Calculated properties

hydroxylated ZrO2(-111) of the monoclinic phase, with 4.5 bridging OH groups per nm², reaction O-H* + Zr(MeCp)2Me(OMe) → O-Zr(MeCp)2(OMe)* + CH4 (first ligand exchange), 1.33 nm² cell | RPBE//r2SCAN+rVV10 (remark: not checked against measurements; includes a rearrangement of the surface) | pre-reaction adsorption energy (negative = energetically favorable): 1.02 eV
amorphous In-Ga-Zn oxide (In:Ga:Zn = 1:1:2), In atom (neighbours O at 2.02, 2.03, 2.09 and 2.13 Å; nearest metal Zn at 3.19 Å; 5.48 Å from the defect) at an O vacancy with one H 3.4 Å away (charge 0; as H on metal; the missing O was bonded to 1 Ga and 3 Zn; the metals nearest to the vacant site are Zn at 1.8 Å, Ga at 1.8 Å, Zn at 2.9 Å, Zn at 3.4 Å and Zn at 3.4 Å) | DFT (r2SCAN) (remark: a learned potential made the glass; this form is never the stable one in HSE06) | s-channel spin population in the atom's projector augmented-wave sphere: 0.001 electrons | p component of the local spin magnetization in the PAW sphere: 0.001 electrons | d-orbital spin population in the atom's PAW sphere: 0.000 electrons
wet-etch step in which aqueous HF2⁻ breaks the Hf-O bond of the HfO2 cluster model Hf(OH)F2-OHf(OH)3, 3 further explicit waters, etchant at 1 mol/L, a path on which the metal first binds the new group | LC-ωPBE-D3(BJ)/SMD//B3LYP-D4 (remark: this method missed its lab check; the metal has fewer neighbors than in many solids, so may react far more easily than its film; the metal may hold too few waters; ωB97M-V's barriers on metals are below measured ones; forms with a further bridge, which can be much lower, were left out) | effective activation Gibbs energy at 25 °C (maximum rise above the lowest preceding minimum, reactants included): 61.8 kJ/mol | per-bond log10 TST rate (rate in s⁻¹) for 1 M etchant at T = 25 °C: 2.0
InAlP2 (P-4m2) with Be on 3.12% of the In sites (3.4×10²⁰ cm⁻³), ordered alloy, periodic array of neutral dopants, at the undoped r2SCAN lattice, no spin-orbit coupling | DFT (r2SCAN) (remark: not checked against measurements) | E_C at 0.21 of ΓZ minus E_CBM (undoped host): 0.133 eV | doped-minus-undoped energy of the conduction valley at 0.21 of the way from Γ to Z relative to the conduction band edge: -0.008 eV | E_R − E_c in the undoped host: 0.264 eV | Δ(E_R − E_CBM) of the conduction valley at R on doping: -0.009 eV
intermediate of the gas-phase protolysis Ru(C2H5)Cp(CO)2 + H2O2 → Ru(OOH)Cp(CO)2 + C2H6, singlet, in which the incoming O or N is bound to a CO's carbon | ωB97X-D3(BJ) | r(H–C) for the bond made in the reaction: 1.10 angstrom | Mayer bond order of the H–C bond formed in the reaction: 0.93
amorphous ternary oxide containing gallium and zinc in a mole ratio of 1 to 5, Zn atom (bonded to 5 O at 1.94 to 2.35 Å), defect-free, quenched sample 4 | DFT (r2SCAN) (remark: such values missed their lab check; a learned potential made the glass) | ⁶⁷Zn quadrupole coupling constant (C_Q): 18.1 MHz | EFG asymmetry parameter η: 0.73
β-Si3N4(0001) with 6.0 NH2 and 6.0 NH per nm², band of the rock of CH3 bonded to C (mixed with the rock of CH2 bonded to C and N; the lower in wavenumber of 2 such; one mode per cell) at the reacting site before the step N-Hf(NH2)(NEtMe)2* + NH3 → N-Hf(NH2)2(NEtMe)* + HNEtMe (earlier: Hf(NEtMe)4 binds at N-H and loses NEtMe as HNEtMe, then NH3 replaces the grafted group's NEtMe with NH2, releasing HNEtMe), 1.5 nm² cell | rev-vdW-DF2 (remark: such values missed their lab check in r2SCAN+rVV10) | ω_harm: 773 cm-1
hafnium diboride (HfB2) in P6/mmm, vacancy-mediated Al diffusion, on Hf's site, paired with a vacancy of Hf | PBEsol on r2SCAN geometries (remark: not checked against measurements; an upper bound; a lower path may be missing; activation energies built on it missed their lab check) | in-plane migration barrier, (001) plane: 5.57 eV | upper bound on the 3D migration barrier: 9.08 eV | energy of the highest solute–vacancy exchange transition state above the lowest-energy solute–vacancy pair: 1.23 eV
gaseous Hmmp, name: 1-methoxy-2-methyl-2-propanol | binary-encounter-Bethe (BEB) theory on G0W0 levels//ωB97X-D3(BJ) (remark: not checked against measurements) | total electron-impact ionization cross section at 100 eV: 17.6 Å² | total electron-impact ionization cross section at 200 eV: 14.3 Å² | total electron-impact ionization cross section at 500 eV: 8.51 Å² | total electron-impact ionization cross section at 1000 eV: 5.19 Å²
diamond (carbon), substitutional Hg, charge -1, spin 1/2, about C3v symmetry, nucleus: C with 3 C at 1.49 Å and 1 Hg at 1.96 Å, with the most spin | PBEsol on HSE06 geometries (remark: a mean over unlike nuclei or directions) | isotropic ¹³C hyperfine coupling constant: 37.2 MHz | b(¹³C) (where A∥ = a + 2b): 44.7 MHz | Voronoi spin population of the atom: 0.355 electrons
OH-terminated m-HfO2(-111) (terminal OH: 2.3 nm⁻², bridging OH: 2.3 nm⁻²), surface O atom (bonded to H and Hf, and to Si of the adsorbate; 0.2 Å above the adsorbate-free surface's top heavy atom) beside intact adsorbed SiF2, coverage 0.76 per nm² | r2SCAN on r2SCAN+rVV10 geometries | ground-state QTAIM charge of O: -1.46 e | Bader charge on core-ionised O, counting the hole's positive charge: -0.89 e
gaseous TiCp2Me, name: bis(cyclopentadienyl)(methyl)titanium | binary-encounter-Bethe (BEB) theory on G0W0 levels//ωB97X-D3(BJ) (remark: not checked against measurements) | total electron-impact ionization cross section at 50 eV: 30.9 Å² | total electron-impact ionization cross section at 70 eV: 32.3 Å² | total electron-impact ionization cross section at 100 eV: 31.2 Å² | total electron-impact ionization cross section at 200 eV: 24.5 Å² | total electron-impact ionization cross section at 500 eV: 14.3 Å² | total electron-impact ionization cross section at 1000 eV: 8.65 Å²